First-principles data

According to HSE06, PbBiS₃Cl (space group C2/m, #12) has a calculated band gap of 1.6 eV.

At the r2SCAN+DMFT at 600 K with no U on the anions and a fixed double counting, paramagnetic, from the conductivity under 0.5 eV level, Li₂MgMn₃GeAs₂ (space group P4/nmm, #129) (double counting: fixed, bands: r2scan, kelvin: 600, wavelength: 5000) shows a plasma energy ħω_p from σ_1(ω) below 0.5 eV in dynamical mean-field theory of 2.30 eV.